The (100) surface of SmAu2Si2 in I4/mmm (4.3 Å film) was studied in HSE12s, where its density of states within about 0.2 eV of the Fermi level equals 0.473 states/eV per atom, its spin polarisation near the Fermi level equals -12.29 % and its largest spin moment on one atom equals 5.970 μB.
Within HISS+SOC, the (112̄0) surface plane of GaAl₅ in P6̄m2 (slab thickness = 5.7 Å) is found to have a density of states within about 0.2 eV of the Fermi level of 0.305 states/eV per atom.
The (100) surface of CaRu2As2 in I4/mmm (8.3 Å film) was studied in MGGAC, where its density of states within about 0.2 eV of the Fermi level equals 0.505 states/eV per atom.
MoCu in P4/mmm was studied in MS1, where its density of states within about 0.2 eV of the Fermi level equals 0.727 states/eV per atom and its mean Fermi velocity equals 5.615 10⁵ m/s.
The (10-10) surface of PdZn5 in P-62m (12.2 Å film) was studied in HSE, where its density of states within about 0.2 eV of the Fermi level equals 0.182 states/eV per atom.
The (112̄0) surface plane of CaCoNi₂Ga₄ in R3̄m (slab thickness = 6.0 Å) was studied in GGA-PBEsol, where its density of states within about 0.2 eV of the Fermi level equals 0.655 states/eV per atom.
Within EV93, Zr₂Co₂Au in P4/mbm is found to have a density of states within about 0.2 eV of the Fermi level of 0.969 states/eV per atom.
Within r2SCAN+SOC, the (100) surface of SrAuIn in Pnma (7.7 Å film) is found to have a density of states within about 0.2 eV of the Fermi level of 0.649 states/eV per atom.
Ag₄CuIn in P3m1 was studied in HSE12, where its density of states within about 0.2 eV of the Fermi level equals 0.220 states/eV per atom.
The (10-10) surface of Ti2Sn in P63/mmc (4.1 Å film) was studied in r²SCAN (remark: doubtful), where its density of states within about 0.2 eV of the Fermi level equals 2.003 states/eV per atom.
Within DFT-LDA, the (001) surface plane of Mg₄Co in C2/c (slab thickness = 15.6 Å) is found to have a density of states within about 0.2 eV of the Fermi level of 0.594 states/eV per atom, a spin polarisation near the Fermi level of -16.99 % and a largest spin moment on one atom of 0.904 μB.
The (101) surface plane of CaMg₅La₄ in P4/mmm (slab thickness = 15.4 Å) was studied in r2SCAN+D3(BJ), where its density of states within about 0.2 eV of the Fermi level equals 0.973 states/eV per atom.
η-AuSn₄ in Ccce was studied in r²SCAN, where its density of states within about 0.2 eV of the Fermi level equals 0.404 states/eV per atom.
Within HSE12, the (110) surface plane of La₂ZnIn in P4/mmm (slab thickness = 5.3 Å) (remark: doubtful: the cells may differ in a second way, such as a distortion that only some of them made, so their differences needn't come from the stated change) is found to have a density of states within about 0.2 eV of the Fermi level of 0.906 states/eV per atom.
Within GGA-PBEsol, the (010) surface plane of Ti₃AuAl₂ in Cmmm (slab thickness = 5.9 Å) is found to have a density of states within about 0.2 eV of the Fermi level of 1.425 states/eV per atom.
A sheet of TaW4S8Se2 in Cm (2 layers) was studied in HISS, where its density of states within about 0.2 eV of the Fermi level equals 0.170 states/eV per atom.
Within rev-vdW-DF2, beta-H₂CoO₂ is found to have a density of states within about 0.2 eV of the Fermi level of 0.918 states/eV per atom, a spin polarisation near the Fermi level of -99.88 % and a largest spin moment on one atom of 2.612 μB.
A (100) thin film of SrScP (slab thickness of about 10 Å, indexed in the ordered cell, Sc atoms nearest the surface replaced with Y) was studied in r²SCAN, where its density of states within about 0.2 eV of the Fermi level equals 0.646 states/eV per atom.
The (100) surface plane of BaPtIn₃ in P4/nmm (slab thickness = 9.6 Å) was studied in HSE, where its density of states within about 0.2 eV of the Fermi level equals 0.486 states/eV per atom.
The (110) surface plane of Sc₂Ag₃Ga₂ in Cmmm (slab thickness = 12.0 Å) was studied in HISS, where its density of states within about 0.2 eV of the Fermi level equals 0.407 states/eV per atom.
The (110) surface of Ta3W2Ru in P4/mmm (6.8 Å film) was studied in r²SCAN, where its density of states within about 0.2 eV of the Fermi level equals 0.946 states/eV per atom.
The (100) surface plane of TiIrAu in C2/m (slab thickness = 13.1 Å) was studied in HSE, where its density of states within about 0.2 eV of the Fermi level equals 0.526 states/eV per atom.
The (112̄0) surface plane of Co₂NiAl₃ in P3m1 (slab thickness = 6.7 Å) was studied in r²SCAN, where its density of states within about 0.2 eV of the Fermi level equals 0.554 states/eV per atom, its spin polarisation near the Fermi level equals -32.35 % and its largest spin moment on one atom equals 1.944 μB.
Fe₄Ni₅ in Immm was studied in r²SCAN, where its density of states within about 0.2 eV of the Fermi level equals 0.758 states/eV per atom, its spin polarisation near the Fermi level equals -60.92 % and its largest spin moment on one atom equals 3.011 μB.